Calculated properties

We ran vdW-DF on a (101̄0)-oriented surface of wurtzite CuCl (6.6 Å film) and found that its ionisation energy is 5.40 eV.
We ran PBE on a (112̄0)-oriented surface of ordered Ge₀.₇₅Sn₀.₂₅ (R3m) (8.5 Å film, hydrogen-capped) and found that its ionisation energy is 4.53 eV.
When a sheet of In2TeSe is calculated with LDA (remark: doubtful), the ionisation energy is 5.88 eV.
When a 2D slab of BN (P6̄m2) (4 layers) is calculated with rVV10 (remark: doubtful), the ionisation energy is 5.91 eV.
When a 2D slab of PbFCl-type SrFI (2 layers) is calculated with HSE06, the ionisation energy is 7.40 eV.
In the lab, HgS (phase not stated) shows an ionisation energy of 5.9 eV (photoelectric threshold). We ran PBEsol on a (112̄0)-oriented surface of wurtzite HgS (10.4 Å film) (remark: doubtful: the cells may differ in a second way, such as a distortion that only some of them made, so their differences needn't come from the stated change) and found that its ionisation energy is 5.39 eV.
We ran PBE on a (001)-oriented surface of ordered Hf₀.₅Ti₀.₅O₂ (P2/c) (10.2 Å film) and found that its ionisation energy is 6.05 eV.
When a (112̄0)-oriented surface of ordered AlP₀.₂As₀.₈ (R3m) (8.0 Å film) is calculated with MS2, the ionisation energy is 5.74 eV.
When a 2D slab of BiSbTe₃ (R3m) (1 layer) is calculated with r2SCAN+rVV10 (remark: doubtful), the ionisation energy is 5.23 eV.
When a (112̄0)-oriented surface of ordered Hg₀.₄Zn₀.₆S (R3m) (5.9 Å film) is calculated with PBEsol, the ionisation energy is 5.96 eV.
We ran r²SCAN on a (010)-oriented surface of InGaAlP₃ (Cm) (5.9 Å film) and found that its ionisation energy is 5.70 eV.
Experimentally, PbTe (Fm-3m) has an ionisation energy of 5 eV (sum of gap and electron affinity). When a (001)-oriented surface of rock-salt PbTe (6.6 Å film) is calculated with PBEsol, the ionisation energy is 4.18 eV.
We ran RPBE on a sheet of WS2 (under -2% of biaxial strain in its plane) and found that its ionisation energy is 5.49 eV.
In experiments on ZnTe (F-43m), the ionisation energy is 5.79 eV. When a (112̄0)-oriented surface of wurtzite ZnTe (8.7 Å film) is calculated with HSE06@PBE, the ionisation energy is 5.87 eV.
We ran PBEsol on a (010)-oriented surface of LaYO₃ (P2₁/m) (3.8 Å film) and found that its ionisation energy is 4.67 eV.
When a 2D slab of In₄Ga₂Se₃S₃ is calculated with PBEsol+D3(BJ) (remark: doubtful), the ionisation energy is 6.06 eV.